HfCl₂ (space group #166) by HSE06+D3 -> cell volume per atom 20.0 Å³/atom
Hf₂MoPd (space group #225) by r2SCAN+rVV10 -> cell volume per atom 17.6 Å³/atom
RuAl₃ (space group #136) by DFT-r2SCAN -> cell volume per atom 17.3 Å³/atom
KSnP (space group #186) by r2SCAN+rVV10 -> cell volume per atom 29.1 Å³/atom